Zr₆NbS₈ (Fm3̄m, #225)
functional: r2SCAN meta-GGA
remark: the magnetic order is undecided
magnetic moment per atom: 0.02 μ_B/atom

Hf₇TiO₁₆ (P1, #1)
functional: r2SCAN meta-GGA
shear elastic modulus: 102 GPa
Young's modulus E: 252 GPa

AgGaTe₂ (I4̄2d, #122), temperature: 300
functional: Boltzmann equation in PET-MAD, on a structure that the potential relaxed and DFT didn't
average phonon thermal conductivity at 300 K from Boltzmann transport with an ML potential: 2.42 W/(m K)
BTE-calculated κ_latt in the direction of easiest heat flow at 300 K (ML interatomic potential): 2.45 W/(m K)
smallest principal value of the MLIP-based BTE lattice thermal conductivity tensor at 300 K: 2.34 W/(m K)
max-to-min anisotropy ratio of the phonon thermal conductivity at 300 K from BTE calculations with a machine-learned force field: 1.05
κL,avg (300 K, isotopically pure, BTE, MLIP): 2.43 W/(m K)
average phonon linewidth-to-frequency ratio at 300 K from the Boltzmann transport equation with a machine-learned interatomic potential: 2.20 %
observed: thermal conductivity 1 W/(m K) (chalcopyrite, 300 K)

half-Heusler HfIrBi
functional: r2SCAN+rVV10
E_f: -0.70 eV per atom